First-principles data

Nb$_2$SrO$_6$ (#55); GGA-PBEsol (remark: doubtful); hole effective mass (harmonic mean over directions) 1.632 mₑ